r2SCAN+D4 predicts that a sheet of In3Sb3SeS2Te6 (remark: doubtful) has an electron affinity of 5.0 eV.
GGA-PBEsol predicts that an Al atom occupying a Cr lattice site (Al_{Cr}) in a sheet of GeCrTe3 (doped with 16.7% aluminum) has an electron affinity of 4.6 eV.
HSE06@PBE predicts that a nanosheet of WMoSe4 (Pmma) (1-layer slab) has an electron affinity of 3.3 eV.
PBEsol+D3(BJ) predicts that a nanosheet of BiSbSTe2 (R3m) (3 ML) (remark: doubtful) has an electron affinity of 4.4 eV.
HSEsol gives the (11-20) surface of InGaAlAs3 (P3m1) (8.2 Å film) an electron affinity of 3.9 eV.
r²SCAN predicts that the (11-20) surface plane of GaBSb2 (R3m) (8.0 Å slab) has an electron affinity of 4.4 eV.
LDA gives the (010) surface plane of HfTiO4 (Pc) (9.8 Å slab) an electron affinity of 4.4 eV.
GGA-PBE gives the (11-20) surface plane of In2CS (P3m1) (7.6 Å slab) an electron affinity of 4.3 eV.
r2SCAN+D3(BJ)-ATM gives a nanosheet of Y2Te2Se an electron affinity of 4.9 eV.
GGA-PBEsol gives the (110) surface of LaSO (Cmce) (8.0 Å film) an electron affinity of 1.7 eV.
GGA-PBE predicts that the (11-20) surface plane of GaAlP2 (P3m1) (9.7 Å slab) has an electron affinity of 3.9 eV.
HSE06@PBE predicts that the (0001) surface plane of β-Si3N4 (4.4 Å slab) has an electron affinity of 4.0 eV. In experiments on Si3N4 (amorphous), the electron affinity is 2 eV.
LDA predicts that a nanosheet of WMoO6 (Pm) (1-layer slab) (remark: doubtful) has an electron affinity of 7.4 eV.
HSE predicts that the (010) surface plane of TiGeO4 (Cmmm) (12.9 Å slab) has an electron affinity of 6.0 eV.
r2SCAN+rVV10 gives the (001) surface plane of m-HfO2 (10.3 Å slab) an electron affinity of 3.2 eV. As measured, HfO2 (phase not stated) has an electron affinity of 2.7 eV.
HSEsol predicts that the (110) surface plane of CdPdO2 (Pmna) (3.5 Å slab) has an electron affinity of 4.6 eV.
AM05 gives the (100) surface plane of CdHg4Se5 (I-4m2) (4.4 Å slab) an electron affinity of 4.0 eV.
revPBE gives the (0001) surface plane of InGaO3 (R-3) (18.8 Å slab) an electron affinity of 4.2 eV.
LDA gives a nanosheet of PtZnO2 (P4/nmm) (1-layer slab) an electron affinity of 5.3 eV.
PBEsol+D3(BJ) predicts that the (110) surface plane of CsKF2 (P4/mmm) (11.4 Å slab) has an electron affinity of 0.7 eV.
PBE+D3(BJ) predicts that a nanosheet of HfSSe (P2/m) (1-layer slab) has an electron affinity of 5.2 eV.
GGA-PBEsol predicts that the (110) surface of SnPbS2 (P4/mmm) (5.9 Å film) has an electron affinity of 3.0 eV.
PBE+D3(BJ) gives a nanosheet of TiS2 (P63/mmc) (2 ML) an electron affinity of 6.1 eV.
MS2 predicts that a nanosheet of W2S3Se (P2/m) (1-layer slab) (remark: doubtful) has an electron affinity of 4.0 eV.